O/W(110) penetration TS, most weakly bound O adatom at a coverage of 5.3 atoms/nm² (3 per cell), the rest remaining adsorbed, between its most stable surface site and its most stable subsurface site within 2.15 Å of the surface by rev-vdW-DF2 (remark: the saddle leads to a state with another adatom moved) -> height of O relative to the top atomic plane of the clean surface -0.71 Å, d_min(O–W) 1.98 Å, r(O···O) to the closest other O in the layer 2.63 Å, Bader charge on O -1.22 e
Co (space group P6_3/mmc), under (11-22)[11-2-3] shear, all other stress components relaxed by PBEsol (remark: this method missed its lab check; the functionals may not fail in the same way) -> τ_ideal (true shear stress, first peak) 11.4 GPa, ratio of ideal shear strength to shear modulus 0.081
aqueous Ge–O bond-breaking reaction between H2O and Ge(OH)3-OSiH3 (a molecular model of the oxide of SiGe), 1 further explicit water, in pure water, an alternative to the lowest path found, associative path by ωB97M-V/SMD//B3LYP-D4 (remark: this method missed its lab check) -> Gibbs free energy of activation ΔG‡ at 25 °C for the greatest climb from the reactants or any previously reached minimum 79.4 kJ/mol
one N atom on free-standing monolayer h-BN with a six-atom hole (one ring) by r2SCAN+rVV10 (remark: r2SCAN+rVV10 missed the one such barrier measured; the atom falls into the opening, which then holds it; leaving the opening costs more; changing places with one of the sheet's atoms may be far easier) -> activation barrier for migration from the landing site through the 2D layer 0.00 eV
O vacancy near the interface of orthorhombic HfO2(100) on amorphous Al2O3, at a depth of 3.9 Å in amorphous Al2O3 from interface 2, 3-fold coordinated by Al by HSE06 (remark: one site in one model; a nearby site is lower; a lower state of another sort isn't counted; includes a wider rearrangement of the stack; not converged with the cell's size; a lower structure may be missing; this method missed its lab check) -> Hubbard U of the defect level, U_eff, with q = +1 as the middle charge state -1.26 eV
vitreous Ga2O3, one Ar atom, energetically preferred site in one glass model, centered 1.28 Å from the nearest atom of the unperturbed network, closest approach Ar–O at 2.69 Å by rev-vdW-DF2 on r2SCAN+rVV10 geometries (remark: not checked against measurements; a learned potential made the glass; bonds of the glass change) -> solution energy E_sol (gas-phase reference, negative = bound) 0.77 eV
single Pb atom on suspended single-layer 1T-HfSe2 with one V_Se in the top face by RPBE on r2SCAN+rVV10 geometries (remark: the same calculation in r2SCAN+rVV10 missed its lab check) -> depth of the deepest binding site below the free-atom energy (positive if bound) 2.31 eV, energy of the most strongly bound site measured from the adatom state on the pristine sheet -0.76 eV
nitrided SiO2 on the 4H-SiC{0001} faces, interstitial H (charge -1; 2.5 Å into the 4H-SiC from the interface at the Si face (0001) of 4H-SiC; nearest its centre are H at 0.0 Å, Si at 1.7 Å and Si at 1.8 Å) in a stack by PBEsol on HSE06 geometries (remark: atoms' shifts narrowly missed their lab check; one small model of the interface) -> defect-induced initial-state ΔEB(Si 2p) for one atom at a distance of 1.7 Å from the defect center -0.49 eV, defect-induced initial-state ΔEB(Si 2p) for one atom at a distance of 1.8 Å from the defect center -0.47 eV, defect-induced Si 2p core-level binding energy shift (initial-state approximation, mean of 2 atoms at 1.9 Å from the defect centre) -0.47 eV, defect-induced C 1s BE shift without final-state effects (one atom 2.2 Å from the defect center, lower signed value of the 2 site types there) -0.68 eV, initial-state C 1s BE shift due to the defect for the atom with the higher of 2 distinct values 2.2 Å from its center -0.51 eV, defect-induced C 1s core-level binding energy shift (initial-state approximation, mean of 4 atoms at 2.3 Å from the defect centre) -0.57 eV
monoclinic ZrO2 (space group P21/c), Se on O's site, on the O site with 4 Zr neighbours at a mean 2.21 Å, net spin 0 μB at charge +6 and 1 μB at charge +5, in a metastable form at charge +6 by HSE06 (remark: it has rearranged away from the named sites; one charge is never the lowest (negative U); an unsure charge correction) -> (+6/+5) transition level above the valence band 0.93 eV, (+6/+5) transition level below the conduction band 4.36 eV
amorphous Ga-Zn oxide (Ga:Zn = 1:2), O atom (bonded to 1 Ga and 2 Zn; to 1 Ga and 3 Zn without the defect; 1.58 Å from the defect) at an O vacancy holding two H (charge +2; as one H on metal and a hydroxyl; the missing O was bonded to 1 Ga and 3 Zn; nearest metals Zn at 1.7 Å, Zn at 2.0 Å, Zn at 2.9 Å, Ga at 3.0 Å and Zn at 3.1 Å) by r²SCAN (remark: such values missed their lab check; a learned potential made the glass; includes a lasting rearrangement of the glass) -> ¹⁷O quadrupolar coupling constant C_Q -3.00 MHz, quadrupolar asymmetry parameter ηQ 0.64
hydroxylated monoclinic HfO2(-111) with 2.3 terminal and 2.3 bridging OH/nm², reaction O-Hf(NEtMe)3* + O → O-HfO(NEtMe)2* + NEtMe (ligand's substitution by a radical; following O-H* + Hf(NEtMe)4 → O-Hf(NEtMe)3* + HNEtMe; the grafted Hf is bonded to two O of the surface), in-plane supercell area 1.31 nm² by rev-vdW-DF2//r2SCAN+rVV10 (remark: not checked against measurements; an electron probably moves on adsorption; its electronic state is in doubt; the surface has already gained unpaired spins) -> adsorption energy of the reactant before it reacts (negative values mean binding) -2.06 eV
bare Ge(100) in the p(2×2) buckled-dimer reconstruction, Pt atom (in C8H13Pt; bonded to 7 C, and to Ge of the surface) of reacted Pt(MeCp)Me3 (split into C8H13Pt (on Ge) and CH3 (on Ge)), adsorbed at an areal density of 0.78/nm² by r2SCAN+rVV10 (remark: other products may be lower) -> d_min(Pt–C) 2.07 Å, largest bond length d(Pt–C) 2.40 Å, bond length between adsorbate Pt and surface Ge 2.39 Å, height relative to the topmost heavy atom of the surface before adsorption 1.9 Å
clean (2 × 1) Si(001) surface, band of the symmetric Si-Cl stretch of Cl bonded to Si (mixed with the Ge-Si stretch of Si bonded to three Cl and Ge; one mode per cell) at the reacting site after the step SiHCl3(g) → SiCl3* + H* (at the two atoms of one dimer (bare Ge and bare Ge)), 2.4 nm² per periodic cell by PBEsol (remark: not checked against measurements; the product may have lower forms; rough, from few k-points) -> absolute IR intensity A per cell (E ∥ surface, both directions summed) 210 km/mol
ZrN (space group Fm-3m), O bound to the N vacancy, O coordinated by 6 Zr by r²SCAN -> smallest ħω of the three localized O modes in a rigid host lattice 44 meV, second-lowest of the three local vibrational mode energies of O (host atoms fixed) 44 meV, ħω_max of the three O modes (fixed host) 44 meV
Au_Cu in a-Cu50Zr50, averaged over sites by r²SCAN (remark: this method missed its lab check; a learned potential made the glass; some hops end in hardly any well; sites were chosen for an easy hop of the host's atom) -> vacancy-hop activation energy relative to Cu self-diffusion (migration barrier difference minus binding energy) -0.21 eV
β-Si3N4(0001) terminated by 6.0 OH and 6.0 NH per nm², after substitution of 2.0 OH per nm² by Br, reaction OH(surface) + HBr(g) → Br(surface) + H2O(g), 1.50 nm² slab cell by rev-vdW-DF2//r2SCAN+rVV10 (remark: not checked against measurements; the starting surface has a lower form) -> coverage-averaged reaction energy, 0 → this coverage 0.30 eV, average reaction energy from 0.7 per nm² to this coverage 0.27 eV
In3AlAs4 (space group P-43m), Cd on In's site, an ordered alloy by r2SCAN+rVV10 with HSE06 band edges (remark: spin-orbit coupling matters here, and is left out; may be too deep; only probably shallow; this method missed its lab check) -> acceptor ionization energy (0/−1) 0.11 eV, (0/−1) acceptor level below the conduction band 0.92 eV
F-decorated V_O near the interface between the (001) face of monoclinic HfO2 and amorphous SiO2, distance from interface 1 into the amorphous SiO2: 2.0 Å by r²SCAN (remark: one site in one model; the same calculation in HSE06 missed its lab check) -> trap level Et(+1/-1) above EV of monoclinic HfO2 4.00 eV
SiH2Cl2 adsorbed on zinc-blende ZnS(110), with one H2S for each top Zn, a third of them split into SH and H, adsorbed without dissociation, 0.82/nm² by ωB97M-V//r2SCAN+rVV10 (remark: not checked against measurements) -> E_ads (negative for stable adsorption) -0.51 eV
C-type La2O3, W at the La position, 24d Wyckoff site with 6 oxygen neighbors, average site–O distance 2.45 Å by HSE06 (remark: a charge may not be stable) -> free-to-bound emission linewidth at room temperature (hole capture in charge state +2) 0.72 eV
interstitial H in amorphous In2O3 (in cells of 150 atoms), 150-atom sample no. 2 by HSE06 + transition-state theory with r2SCAN prefactors (remark: a learned potential made the glass; the activation energy is too high, to judge by measurements on In-Ga-Zn oxides) -> common logarithm of the defect's diffusion coefficient in cm² s⁻¹, charge state +1, 100 °C -20.5, common logarithm of the defect's diffusion coefficient in cm² s⁻¹, charge state +1, 200 °C -16.5, common logarithm of the defect's diffusion coefficient in cm² s⁻¹, charge state +1, 300 °C -13.9, common logarithm of the defect's diffusion coefficient in cm² s⁻¹, charge state +1, 400 °C -12.0
OH-terminated α-cristobalite SiO2(101) with 4.9 single Si-OH groups per nm², band of the torsion of OH bonded to Si (mixed with the bend of OH bonded to Si; the higher in wavenumber of 2 such; one mode per cell) at the reacting site after the step Hf-O-H* + SiH(NMe2)3 → Hf-O-SiH(NMe2)2* + HNMe2 (earlier: HfCl4 binds at O-H and loses Cl as HCl, then H2O replaces the grafted group's Cl with OH, releasing HCl (three times)), 1.6 nm² per periodic cell by PBEsol (remark: not checked against measurements; the product may have lower forms) -> infrared band strength per cell for out-of-plane polarisation 79 km/mol
Os (space group P6_3/mmc), vacancy-mediated Ir diffusion, on the Os sublattice, in a pair with one Os vacancy by r²SCAN (remark: not checked against measurements) -> activation energy for migration within the (001) plane 3.25 eV, upper bound on the migration barrier for three-dimensional diffusion 3.41 eV, energy of the highest solute–vacancy exchange transition state above the lowest-energy solute–vacancy pair 3.02 eV, solute–vacancy binding energy (positive = attractive) 0.19 eV
corundum (Al2O3), interstitial P, q = -1 by r²SCAN -> minimum principal value of the onsite force-constant tensor Φii of the phosphorus atom 18.9 eV/Å², middle eigenvalue of the on-site force-constant matrix of P 37.0 eV/Å², on-site force constant of P along the stiffest direction 42.7 eV/Å²
gas-phase ligand-exchange reaction MoH2(O)Cl2 + SiH4 → MoH3(O)Cl + SiH3Cl by PW6B95-D3(BJ) on a saddle from the learned potential OrbMol-v2 (remark: not checked against measurements; DFT didn't confirm this saddle) -> saddle-point electronic energy on the singlet PES relative to the reactant asymptote 66.0 kJ/mol
reaction producing InCl2(OOH)(H2O) plus In(OH)3(H2O) from In(OH)2(OInCl2(H2O))(H2O) and H2O2 in aqueous medium, pure water as a continuum only, non-dissociated solutes at 1 mol/L by ωB97M-V/SMD//B3LYP-D4 (remark: checked against only a few measurements) -> free energy of reaction ΔGr (T = 25 °C) 49.4 kJ/mol, ΔE_elec of reaction 71.2 kJ/mol
gas-phase dissociative electron attachment e⁻ + Ti(vinyl)(NMe2)3 → Ti(NMe2)3 + C2H3⁻ by r2SCAN-D4//ωB97X-D3(BJ) (remark: not checked against measurements) -> thermochemical reaction threshold ΔE(0 K) 2.64 eV
excess boron atom in a-Ti42Si8N50, in one cell, at the most stable site, with nearby atoms N 1.50, N 1.50, Si 2.10, Ti 2.40, Ti 2.81, Ti 2.96, Ti 2.97 Å away by r²SCAN (remark: a learned potential made the glass) -> lowest of the three normal-mode frequencies of boron in a rigid host 410 1/cm, median of the three boron vibration frequencies in the frozen-host approximation 730 1/cm, boron vibrational wavenumber in the fixed host (highest of three modes) 769 1/cm
amorphous 2:3:1 indium-gallium-zinc oxide, H atom (neighbours In at 1.94 Å (which has 5 O), In at 2.08 Å (4 O); nearest O at 2.59 and 2.65 Å) at an O vacancy holding one H (charge 0; as H on metal; the missing O was bonded to 3 In; nearest metals In at 2.0 Å, In at 2.1 Å, Ga at 2.4 Å, In at 2.6 Å and Ga at 3.1 Å) by r²SCAN (remark: a learned potential made the glass; it may ionize in a larger cell; this form is never the stable one in HSE06) -> local s spin magnetization inside the PAW sphere 0.012 electrons
reaction Ru(dmpd)2* → Ru(CH3C(CH2)CHC(CH2)CH2)(dmpd)* + H* on Ru(10-15) precovered with 5.9 O per nm², 1.69 nm² cell, dmpd: 2,4-dimethylpentadienyl by harmonic transition-state theory on optB88-vdW//rev-vdW-DF2 (remark: the same calculation in rev-vdW-DF2 missed its lab check on clean surfaces' barriers; the layer rearranges into a higher form than its reference, and a lower one may exist; the search may have missed a lower arrangement of the layer; may be too fast, as any rise to the separated fragments isn't counted) -> decadic logarithm of the forward rate coefficient in s⁻¹ at 200 °C 7.3, decadic logarithm of the forward rate coefficient in s⁻¹ at 300 °C 8.2, decadic logarithm of the forward rate coefficient in s⁻¹ at 400 °C 8.9, log10 γ (reaction probability per gas-phase collision with the surface, no blocking by the layer, 300 °C) 0.0
VN (space group P-6m2), Zn at the N position, rich limits from the elemental reference phases or the onset of spontaneous vacancy formation, neglecting secondary compound phases by optB86b-vdW on r2SCAN geometries (remark: not checked against measurements; a structure wasn't relaxed in its final electronic state) -> Zn impurity formation energy in the V-rich limit, referenced to bulk Zn 6.54 eV, Zn impurity formation energy in the N-rich limit, referenced to bulk Zn 9.27 eV
gas-phase dissociation Y(OH)(OEt)2 → Y(OEt)2 + OH by PBE0-D3(BJ)//ωB97X-D3(BJ) (remark: not checked against measurements) -> bond dissociation energy (BDE) at 0 K 5.04 eV